At the transition-state theory on r²SCAN+rVV10 level, the reaction OH* + MeSO3H → O3SMe* + H2O (MeSO3H = methanesulfonic acid) on methylated amorphous SiO₂ with 2.8 × 10¹⁴ Si-CH₃/cm² and 1.4 × 10¹⁴ OH/cm² (SiOCH model) (1.45 nm² surface unit cell, gas-phase pressure of 10 Pa) (remark: this method missed its lab check on sticking probabilities; a higher saddle may lie on the way; a lower path may exist; one patch of a glass that a learned potential made; the saddle covers only part of the step; the slab may have a lower form) shows a log10 of net reaction events per site per second at 150 °C, disregarding competing reactions of -1.6, a log10 of net reaction events per site per second at 250 °C, disregarding competing reactions of -1.6, a log10 of net reaction events per site per second at 350 °C, disregarding competing reactions of -1.5 and a log10 of net reaction events per site per second at 450 °C, disregarding competing reactions of -1.5.